Within r²SCAN+rVV10, polar orthorhombic (Pca21) ZrO2 with Ba on 3.12% of the cation sites and compensating vacancies on 1.56% of the O sites (clamped to the polar phase's (001) plane at -1% biaxial strain, in its own lowest orientation, one quasi-random Zr31BaO63 cell) (remark: not checked against measurements) is found to have a calculated energy gap (counting any defect levels) of 4.26 eV.
Within HSE06 on r²SCAN+rVV10 geometries, Sb-doped polar orthorhombic Hf0.5Zr0.5O2 (Pca2₁) with Sb on 18.8% of cation sites and charge-compensating vacancies on 4.69% of O sites (unstressed, one Hf13Zr13Sb6O61 SQS, uniform polarization inversion, SA-type oxygen displacement across the cation planes, Pbcm structure on the path) is found to have a calculated energy gap (at the transition state) of 2.70 eV.
polar orthorhombic (Pca21) ZrO2 with La on 6.25% of the cation sites, Ti on 3.12% of the cation sites and compensating vacancies on 1.56% of the O sites (stress-free, one quasi-random Zr29La2TiO63 cell) was studied in HSE06 (remark: not checked against measurements), where its calculated energy gap (counting any defect levels) equals 4.81 eV.
Within HSE06 on r²SCAN+rVV10 geometries, NaCl-type GaN with Si on 12.5% of cation sites, compensated by 4.17% cation-site vacancies (fully relaxed, single Ga40Si6N48 SQS) (remark: this method missed its lab check) is found to have a calculated energy gap (counting any defect levels) of 2.20 eV.
CaGeO3 perovskite [Pnma] was studied in r²SCAN+rVV10 (remark: this method missed its lab check), where its calculated energy gap equals 2.92 eV.
Within HSE06 on r²SCAN+rVV10 geometries, antipolar o-HfO2 (Pbca) with 6.25% Al cation substitution compensated by 1.56% vacancies on the O sublattice (film constrained in plane to the (001) net of the polar phase, biaxially strained by +2%, own lowest-energy orientation, alloy modeled by one Hf30Al2O63 SQS) (remark: not checked against measurements) is found to have a calculated energy gap (counting any defect levels) of 5.39 eV.
polar orthorhombic (Pca21) Hf0.5Zr0.5O2 with Ge on 6.25% of the cation sites ((001) thin film, -2% epitaxial strain, one Hf15Zr15Ge2O64 SQS supercell, lowest unconstrained path found for ferroelectric switching of 32 f.u.) was studied in HSE06 on r²SCAN+rVV10 geometries, where its calculated energy gap (at the transition state) equals 5.63 eV.
a 4-layer stack of InSe in AbbA BaaB AccA CaaC stacking (atomic planes listed from the bottom, A/B/C for anions and a/b/c for cations) was studied in r²SCAN+rVV10 (remark: not checked against measurements), where its calculated energy gap equals 1.19 eV.
antipolar orthorhombic (Pbca) Hf0.5Zr0.5O2 with Mg on 3.12% of the cation sites and compensating vacancies on 1.56% of the O sites (clamped to the polar phase's (001) plane at -3% biaxial strain, in its own lowest orientation, one quasi-random Zr16Hf15MgO63 cell) was studied in r²SCAN+rVV10 (remark: not checked against measurements), where its calculated energy gap (counting any defect levels) equals 4.32 eV.
Within HSE06 on r²SCAN+rVV10 geometries, polar orthorhombic (Pca21) HfO2 with Ce on 6.25% of the cation sites ((001)-oriented film at 0% epitaxial strain, biaxial, one Hf30Ce2O64 special quasirandom structure, uniform switching through the Pbcm phase, oxygen ions passing through the cation planes) is found to have a calculated energy gap (at the transition state) of 3.95 eV.
the 4-formula-unit SrTiO3 perovskite supercell with 3 Ba substituted for Sr (lowest arrangement found, (001) film at 0% biaxial strain, space group Pm) was studied in PBEsol (remark: not checked against measurements; for one orientation of the dopants), where its calculated energy gap equals 2.22 eV.
antipolar o-Hf0.5Zr0.5O2 (Pbca) with 6.25% Ga cation substitution compensated by 1.56% vacancies on the O sublattice (film constrained in plane to the (111) net of the polar phase, biaxially strained by +1%, own lowest-energy orientation, alloy modeled by one Hf15Zr15Ga2O63 SQS) was studied in PBEsol (remark: not checked against measurements), where its calculated energy gap (counting any defect levels) equals 3.70 eV.